When hole transport in Ba2SrAs2O8 (#166) is calculated with HSE06 with spin–orbit coupling, the Seebeck coefficient (1e+18 cm⁻³ doping, 900 K) is 840 μV K⁻¹, the Seebeck coefficient (1e+19 cm⁻³ doping, 900 K) is 642 μV K⁻¹, the Seebeck coefficient (1e+20 cm⁻³ doping, 900 K) is 443 μV K⁻¹ and the Seebeck coefficient (1e+21 cm⁻³ doping, 900 K) is 247 μV K⁻¹.

We ran r2SCAN meta-GGA on Ca4YO(BO3)3 (Cm) and found that its nearest-neighbour B–O distance is 1.37 Å, its nearest-neighbour Y–O distance is 2.21 Å and its nearest-neighbour Ca–O distance is 2.31 Å.

When Sr2CoWO6 (P-1) is calculated with r2SCAN+U and HSE06, the total (electronic + ionic) dielectric constant is 21.8. Measurements on Sr(Co0.5W0.5)O3 (alloy, I4/m) find a static permittivity of 21 (ceramic, at microwave frequency).

When PrRbS2 (#166) is calculated with r2SCAN+rVV10, the mean phonon frequency ⟨ω⟩ for Rb atoms is 82 cm-1, the mean phonon frequency ⟨ω⟩ for Pr atoms is 111 cm-1 and the mean phonon frequency ⟨ω⟩ for S atoms is 206 cm-1.

When Cd3Sc (#194) is calculated with r2SCAN meta-GGA, the room-temperature resistivity is 19.0 micro-ohm cm.

When Al2Mg2Se5 (#164) is calculated with r2SCAN+rVV10, the rms vibrational amplitude of magnesium along a single axis at T = 0 K is 0.061 Å, the rms vibrational amplitude of aluminum along a single axis at T = 0 K is 0.053 Å and the rms vibrational amplitude of selenium along a single axis at T = 0 K is 0.043 Å.

We ran r2SCAN+rVV10 on alpha-beryllium dichloride (#72) (for T = 300 K) and found that its cubic-to-harmonic force ratio in percent at classical thermal displacements is 19, its percent of heat-carrying phonon scattering due to four-phonon processes is 29 and its 100 × κ_C/(κ_P + κ_C) is 5.

When Ti2Ba3O7 (#139) is calculated with r2SCAN meta-GGA, the V/N is 14.3 Å³/atom.

When GaCdCuS3 (#8) is calculated with r2SCAN meta-GGA (remark: signs depend on the cell's orientation), the piezoelectric coefficient d11 is 4.0 pC/N, the piezoelectric coefficient d12 is -1.7 pC/N, the piezoelectric coefficient d13 is -2.2 pC/N, the piezoelectric coefficient d15 is -1.3 pC/N, the piezoelectric coefficient d24 is 2.9 pC/N and the piezoelectric coefficient d26 is -6.0 pC/N.

We ran r2SCAN meta-GGA on hexalithium disilicate (Li6Si2O7) (#113) (remark: signs depend on the cell's orientation) and found that its piezoelectric coefficient d14 is 0.0 pC/N and its piezoelectric coefficient d36 is -0.1 pC/N.

When 4M-yttrium selenide fluoride is calculated with r2SCAN meta-GGA (remark: without LO-TO splitting), the highest phonon wavenumber at q = 0 (without LO–TO splitting) is 470 cm-1.

When CoBaO2 (#152) is calculated with r2SCAN+U, the avg. on-site spring constant k of Ba is 100 N/m, the avg. on-site spring constant k of Co is 190 N/m and the avg. on-site spring constant k of O is 132 N/m.